First-principles data

compound; symmetry; functional; volume per atom [A^3/atom]
MgCd2(O2)3; C2/m; r²SCANh; 11.9
La2IrSi; Pmn21; DFT (r2SCAN); 25.3